Simulation summary

| Formula | Space group | System | Functional | Remark | Result | lab value |
|---|---|---|---|---|---|---|
| Cr4HfZn3 | P4/mmm, no. 123 | on the lattice of HfCr4Al3 | PET-OMat-S (machine-learned potential) | - | bulk modulus 113 GPa | - |
| KO4Cl | P42/nmc | - | PBE0@PBE | - | calculated E_gap 8.39 eV | KO4Cl (Pnma): band gap 6.0 eV (approximate value) |
| SrAg2IrF8 | P2/m | on the lattice of BaAg2IrF8 | PBEsol | - | magnetization M 0.08 μ_B/atom | - |
| As4LaS4Sc3 | Pm, no. 6 | - | TASK | - | m_h* (harmonic average over directions) 0.442 m₀ | - |
| α-tin monoselenide | Pnma, no. 62 | +2.25% shear strain between [100] and [001] | HSE06 | - | calculated E_gap 1.10 eV | unstrained SnSe (Pnma): band gap 0.9 eV (approximate) |
| vanadium monosulfide (VS) | P6_3mc, no. 186 | spins 90° spiral | PBEsol | - | magnetization M 0.00 μ_B/atom | - |
| zinc selenide (ZnSe) | P6_3/mmc, no. 194 | - | r²SCAN+D3(BJ) | - | density 6.436 g/cc; average nearest-neighbor distance 2.651 Å; a-axis lattice constant 3.756 Å; unit-cell parameter c 6.096 Å; min. NN distance for Zn 2.651 Å | ZnSe (F-43m): density 5.16 g/cm³ |
| CaN2Ti | I-42d, no. 122 | - | DD-RSH-CAM | - | calculated E_gap 4.23 eV | - |
| ordered Hf0.5Ti0.5CoB3 | C2/m, no. 12 | at 2.5 GPa | r2SCAN | - | a-axis lattice constant 17.55 Å; length of lattice vector b 3.206 Å; unit-cell parameter c 6.085 Å; density 7.935 g/cc; average nearest-neighbor distance 1.926 Å; minimum distance from Co to its nearest neighbors 1.970 Å | - |
| Pu3Sn | P4mm, no. 99 | +1.5% biaxial strain in the (100) plane | HSE06 | - | magnetization M 0.00 μ_B/atom | - |
| B3 aluminum arsenide | - | - | B3LYP | - | calculated minimum direct band gap 3.445 eV | smallest direct gap 2.9 eV (300 K) |
| Cu6S3Se2Te | R3m, no. 160 | - | MACE-MPA-0 (machine-learned potential) | - | bulk modulus 65 GPa | - |
| CoFe4Mn3 | P2/m, no. 10 | at 15 GPa | PBEsol | - | electronic density of states near the Fermi level (within about 0.2 eV) 1.489 states/eV per atom; spin polarization near E_F 24.62 %; largest on-site spin moment 2.030 μ_B | - |
| WO3 | P4/nmm | +2.25% shear strain between [100] and [001] | vdW-DF3-opt2 | doubtful | m_h* (harmonic average over directions) 1.674 m₀ | - |
| Br4Fr3K | Cmmm, no. 65 | +3% uniaxial strain along [010] | HSE06 | - | atomic volume 49.9 Å^3/atom | - |
| Cd3F2Sn | Cmcm, no. 63 | at 1 GPa | r2SCAN | - | reflectance (589 nm) 56.99 %; index of refraction at 589 nm 1.821; imaginary refractive index (589 nm) 2.996; index of refraction at 193 nm 0.728; imaginary refractive index (193 nm) 1.332 | - |
| ordered FrZn0.5Cd0.5As | P-6m2, no. 187 | - | PET-MAD-S 1.6 (machine-learned potential) | - | formation energy -0.48 eV per atom | - |
| CuAgCdPbSe2Te2 | P1 | - | PBEsol | - | electronic density of states near the Fermi level (within about 0.2 eV) 0.249 states/eV per atom | - |
| CaCu | Pm-3m, no. 221 | - | HSE06 | - | second-order elastic constant C44 16.54 GPa; Poisson's ratio (Voigt–Reuss–Hill average) 0.283; v_L (polycrystal) 3.984 km s⁻¹; isotropic aggregate V_S 2.192 km s⁻¹; Debye temperature (elastic) 253.7 K | - |
| LaLiSe2 | R-3m, no. 166 | - | HSE06 | without LO-TO splitting | maximum zone-center phonon frequency (no LO-TO splitting) 237 cm^-1 | - |
| InMnRh2 | P4/mmm, no. 123 | -2% biaxial strain in the (001) plane | optB86b-vdW | - | electronic density of states near the Fermi level (within about 0.2 eV) 0.630 states/eV per atom; Fermi-surface average of v_F 2.630 10⁵ m/s; spin polarization near E_F 70.48 %; largest on-site spin moment 3.467 μ_B; E_strain 8.705 meV/atom; mean biaxial stress (tension positive) -4.275 GPa | - |
| TiAlB4 | P6/mmm | - | rMS-RPBEl | - | electronic density of states near the Fermi level (within about 0.4 eV) 0.199 states/eV per atom | - |
| TaRhNi4 | F-43m | - | PET-OMat-S (machine-learned potential) | - | bulk modulus 236 GPa | - |
| Co2VY2 | Immm, no. 71 | - | PET-OMat-S (machine-learned potential) | - | minimum optical phonon frequency ω_min at the Γ point (imaginary modes negative) 130.9 cm^-1 | - |